Computed values

PBEsol run on CaAg4P2 (space group R-3m) (remark: without LO-TO splitting) finished: highest phonon wavenumber at q = 0 (without LO–TO splitting) = 223 cm^-1
PBEsol run on Ga3AlPSb3 (space group Cm), -2% biaxial strain in the (010) plane finished: mean atomic volume = 25.6 Å³ per atom
LDA run on Ti3Ir2NiGa3 (space group P-62m) finished: average DOS within approximately ±0.2 eV of the Fermi level = 0.370 states/eV per atom
r2SCAN run on KGaSi (potassium gallium silicide) (space group P-6m2, #187) finished: ΔHf = -0.19 eV atom⁻¹
r2SCAN run on SrAlSiO4F (space group C2/c) finished: mean nearest-neighbour (NN) distance of strontium for a coordination number of 7 = 2.502 Å
r2SCAN run on Y-Ti-Rh compound YTi₂Rh₃ (space group P4/mmm, #123) finished: average DOS within approximately ±0.2 eV of the Fermi level = 0.649 states/eV per atom
r2SCAN run on alpha-V₂Zn₂O₇ (space group C2/c, #15), +1.5% shear strain between [010] and [100] finished: lowest Γ-point phonon frequency excluding acoustic modes (imaginary reported as negative) = 73.31 cm^-1, mean electronic dielectric constant ε∞ = 4.149, n_avg (long-wavelength limit, mean over directions) = 2.037
MACE-MPA-0 (machine-learned potential) run on ordered CuS₀.₅Te₀.₅ (space group P-4m2, #115), +2.4% biaxial strain in the (100) plane, other dimensions held finished: energy relative to the unstrained structure = 9.800 meV atom⁻¹, half-trace of the in-plane stress tensor (compression negative) = 2.875 GPa
HSE12 run on Cu₂ZnZrSe₄ (copper zinc zirconium selenide) (space group I-42m, #121) finished: calculated E_gap = 2.13 eV
LDA run on Sr-Ba-Ag-Bi compound SrBaAgBi (space group F-43m, #216) (remark: without LO-TO splitting) finished: highest phonon wavenumber at q = 0 (without LO–TO splitting) = 102 cm^-1
TM run on PbHgAg₂STe₃ (space group Cm, #8) finished: mean atomic volume = 30.5 Å³ per atom
optB86b-vdW run on Li₂SiF₆ (space group P-31m, #162) finished: ΔHf = -3.23 eV atom⁻¹ [observed: Li2SiF6 (P321): formation enthalpy -704.4 kcal/mol, or -3.394 eV/atom (298 K)]
HSE06 run on Sr₃Y₂O₆ (strontium yttrium oxide) (space group I4/mmm, #139) finished: calculated E_gap = 4.08 eV
MS2 run on Ti₃AsN (space group P6₃/mmc, #194) finished: mean atomic volume = 13.6 Å³ per atom
r2SCAN+rVV10 run on TiMoTe₄ (titanium molybdenum telluride) (space group P-6m2, #187) finished: lowest Γ-point phonon frequency excluding acoustic modes (imaginary reported as negative) = 21.89 cm^-1
PET-OMAD-S (machine-learned potential) run on Rb₂AuCl (rubidium gold chloride) (space group Cmcm, #63), -1.2% uniaxial strain along [010] finished: lowest Γ-point phonon frequency excluding acoustic modes (imaginary reported as negative) = 23.66 cm^-1
r2SCAN run on Zr2Ni2Si (space group Immm) finished: D_calc = 7.052 g/cm3, nearest-neighbor distance averaged over all atoms = 2.484 Å, cell length a = 3.846 Å, b = 5.003 Å, c lattice constant = 8.027 Å, average distance from the Zr site to its 15 nearest neighbors = 2.995 Å
SevenNet-l3i5 (machine-learned potential) run on SnGe3 (space group R-3m), +2% uniaxial strain along [11-20] finished: energy relative to the unstrained structure = 1.635 meV atom⁻¹, σ_uniaxial (tensile > 0) = 0.997 GPa
LDA run on Hf-Zn-Ga compound Hf₃Zn₂Ga (space group P-3m1, #164) finished: ΔHf = -0.28 eV atom⁻¹
HSE06 run on MoAlO₄ (molybdenum aluminum oxide) (space group Cmmm, #65) finished: ΔHf = -2.36 eV atom⁻¹
MACE-MPA-0 (machine-learned potential) run on HgZnCuBTe₄ (space group I-4, #82) finished: mean atomic volume = 27.5 Å³ per atom
OFR2 run on HfNb2N (space group P4/nmm), +3% biaxial strain in the (001) plane, other dimensions held (remark: doubtful: the average over energy may be far from the value at the Fermi level itself, and can even change the other way) finished: average DOS within approximately ±0.2 eV of the Fermi level = 0.726 states/eV per atom
LDA run on ordered Mg₀.₇₅Cd₀.₂₅Te₀.₂₅S₀.₇₅ (space group R3m, #160) finished: mh* (harmonic average over directions) = 0.548 m0, excess enthalpy over a mechanical mixture of P-43m Mg₃CdTe₄ and P-43m Mg₃CdS₄ = 38.38 meV atom⁻¹
r2SCAN+rVV10 run on elpasolite CuKCs₂F₆ finished: max. atomic spin moment ms = 1.230 Bohr magnetons
WC run on La-Cu-Pb compound LaCuPb (space group P6₃mc, #186), on the lattice of LaAgPb finished: average DOS within approximately ±0.2 eV of the Fermi level = 0.185 states/eV per atom
PET-MAD-S 1.6 (machine-learned potential) run on ordered Ti₀.₅Zr₀.₅SnAs (space group P4mm, #99) finished: lowest Γ-point phonon frequency excluding acoustic modes (imaginary reported as negative) = 48.11 cm^-1
HSE12 run on Co (space group Pm-3n, #223) (remark: doubtful: the run may have ended in a false, metastable or unconverged electronic or spin state) finished: lowest Γ-point phonon frequency excluding acoustic modes (imaginary reported as negative) = -567.3 cm^-1
r2SCAN run on AgAlTe₂ (silver aluminum telluride) (space group Pmn2₁, #31), -0.8% biaxial strain in the (100) plane (remark: without LO-TO splitting) finished: highest phonon wavenumber at q = 0 (without LO–TO splitting) = 362 cm^-1
r2SCAN run on ordered Al₀.₂₅In₀.₂₅Ga₀.₅As₀.₇₅Sb₀.₂₅ (space group Amm2, #38), +1.5% biaxial strain in the (001) plane finished: mean atomic volume = 26.1 Å³ per atom
r2SCAN run on ScAlN2 (space group Pmc21) (remark: doubtful: it includes the strain energy of another functional's geometry) finished: ΔHf = -1.74 eV atom⁻¹
PBEsol run on ordered K₀.₅Na₁.₅Se (space group P-4m2, #115) finished: lowest Γ-point phonon frequency excluding acoustic modes (imaginary reported as negative) = 73.84 cm^-1, isotropic average of the lattice thermal conductivity tensor at 300 K = 1.087 W/m·K, lattice thermal conductivity κ⊥ (normal to c) at 300 K = 1.158 W/m·K, lattice thermal conductivity κL along c at 300 K = 0.944 W/m·K, average κL at 300 K (isotopically pure) = 1.090 W/m·K
HSE06+D3(BJ) run on ordered AlSeBr₀.₂₅Cl₀.₂₅I₀.₅ (space group P1, #1) finished: calculated E_gap = 2.84 eV